Q: What does TASK give for N-on-O substitutional defect near the amorphous HfO₂/amorphous InGaZn₄O₇ heterointerface (site with 1 Hf, 1 In and 2 Zn neighbors in amorphous InGaZn₄O₇, 0.8 Å away from interface 2) (remark: one site in one model; a metastable level in HSE06; the glass itself may hold the carrier; includes a wider rearrangement of the stack; not converged with the cell's size; the same calculation in HSE06 missed its lab check)?
A: The Fermi level above the amorphous InGaZn₄O₇ VBM at which charge states +4 and +3 have equal formation energy is 1.40 eV and the Fermi level above the amorphous InGaZn₄O₇ VBM at which charge states +2 and +1 have equal formation energy is 1.53 eV.

Task: estimate the TASK result for Sn on Zn's site near the interface of amorphous Al2O3 on amorphous InGaZn4O7 (1.4 Å into the amorphous InGaZn4O7 from interface 2, at a site bonded to 4 O) (remark: one site in one model; a metastable level in HSE06; the same calculation in HSE06 missed its lab check).
Answer: Fermi level above the amorphous InGaZn₄O₇ VBM at which charge states +1 and 0 have equal formation energy 1.10 eV